Computed values

Li2Se (Fm-3m); PET-OMat-S (machine-learned potential); heat of formation: -1.27 eV atom⁻¹ [experiment: formation enthalpy -417 kJ/mol (CaF2 structure (C1), 298 K)]